Simulation summary

Lu2RuFeSi2 (P-4m2), on the lattice of Ce2RuFeSi2 | TPSS | density of states N(E) averaged over approximately EF ± 0.2 eV 0.749 states/eV per atom
trigonal Al₂NCl (No. 156), on the lattice of Ga2NCl | HSE06 | calculated band gap 0.00 eV
cubic Ni₂AgSn (No. 225) | PBE | theoretical density 9.617 g cm⁻³ | mean nearest-neighbor separation 2.682 Å | cell parameter a 6.193 Å | mean bond length between the Ag site and its 8 nearest neighbours 2.682 Å
monoclinic HfSi₂O₆ (No. 5) | HSE06@PBE | calculated minimum direct band gap 6.986 eV